Calculated properties

binary-encounter-Bethe (BEB) theory on G0W0 levels//ωB97X-D3(BJ) gives gaseous AsCl2(NHMe) (name: dichloro(methylamino)arsine) (remark: not checked against measurements) a σ_ion (total, electron impact, 12 eV) of 0.559 Å², a σ_ion (total, electron impact, 15 eV) of 2.60 Å², a σ_ion (total, electron impact, 20 eV) of 6.42 Å², a σ_ion (total, electron impact, 30 eV) of 11.6 Å², a σ_ion (total, electron impact, 50 eV) of 15.6 Å² and a σ_ion (total, electron impact, 70 eV) of 16.3 Å².

binary-encounter-Bethe (BEB) theory on G0W0 levels//ωB97X-D3(BJ) predicts that gaseous SnClBr3 (name: tribromochlorotin) (remark: not checked against measurements) has a σ_ion (total, electron impact, 12 eV) of 0.387 Å², a σ_ion (total, electron impact, 15 eV) of 3.51 Å², a σ_ion (total, electron impact, 20 eV) of 8.59 Å², a σ_ion (total, electron impact, 30 eV) of 14.7 Å², a σ_ion (total, electron impact, 50 eV) of 18.8 Å² and a σ_ion (total, electron impact, 70 eV) of 19.0 Å².

binary-encounter-Bethe (BEB) theory on G0W0 levels//ωB97X-D3(BJ) gives gaseous NiPr (name: isopropylnitrene) (remark: not checked against measurements) a σ_ion (total, electron impact, 12 eV) of 0.126 Å², a σ_ion (total, electron impact, 15 eV) of 0.853 Å², a σ_ion (total, electron impact, 20 eV) of 3.09 Å², a σ_ion (total, electron impact, 30 eV) of 6.54 Å², a σ_ion (total, electron impact, 50 eV) of 9.51 Å² and a σ_ion (total, electron impact, 70 eV) of 10.2 Å².

binary-encounter-Bethe (BEB) theory on Hartree-Fock orbitals with an ωB97M-V threshold gives gaseous CoH2 (name: cobalt dihydride) (remark: not checked against measurements; its ionization threshold is unsure) a σ_ion (total, electron impact, 12 eV) of 0.355 Å².

binary-encounter-Bethe (BEB) theory on G0W0 levels//ωB97X-D3(BJ) predicts that gaseous SiMe3(nBu) (name: butyltrimethylsilane) (remark: not checked against measurements) has a σ_ion (total, electron impact, 12 eV) of 0.556 Å², a σ_ion (total, electron impact, 15 eV) of 3.10 Å², a σ_ion (total, electron impact, 20 eV) of 9.14 Å², a σ_ion (total, electron impact, 30 eV) of 17.7 Å², a σ_ion (total, electron impact, 50 eV) of 24.1 Å² and a σ_ion (total, electron impact, 70 eV) of 25.2 Å².

binary-encounter-Bethe (BEB) theory on G0W0 levels//ωB97X-D3(BJ) gives gaseous Ti(NCO)(OMe)3 (name: (isocyanato)trimethoxotitanium) (remark: not checked against measurements) a σ_ion (total, electron impact, 12 eV) of 0.570 Å², a σ_ion (total, electron impact, 15 eV) of 2.37 Å², a σ_ion (total, electron impact, 20 eV) of 6.93 Å², a σ_ion (total, electron impact, 30 eV) of 14.0 Å², a σ_ion (total, electron impact, 50 eV) of 20.5 Å² and a σ_ion (total, electron impact, 70 eV) of 22.4 Å².

binary-encounter-Bethe (BEB) theory on G0W0 levels//ωB97X-D3(BJ) gives gaseous RuOCl4 (name: tetrachlorooxoruthenium) (remark: not checked against measurements) a σ_ion (total, electron impact, 12 eV) of 0.297 Å², a σ_ion (total, electron impact, 15 eV) of 2.64 Å², a σ_ion (total, electron impact, 20 eV) of 7.29 Å², a σ_ion (total, electron impact, 30 eV) of 13.6 Å², a σ_ion (total, electron impact, 50 eV) of 18.7 Å² and a σ_ion (total, electron impact, 70 eV) of 19.7 Å².

binary-encounter-Bethe (BEB) theory on G0W0 levels//ωB97X-D3(BJ) gives gaseous SiH2Br2 (name: dibromosilane) (remark: not checked against measurements) a σ_ion (total, electron impact, 12 eV) of 0.397 Å², a σ_ion (total, electron impact, 15 eV) of 2.30 Å², a σ_ion (total, electron impact, 20 eV) of 5.56 Å², a σ_ion (total, electron impact, 30 eV) of 9.57 Å², a σ_ion (total, electron impact, 50 eV) of 12.1 Å² and a σ_ion (total, electron impact, 70 eV) of 12.2 Å².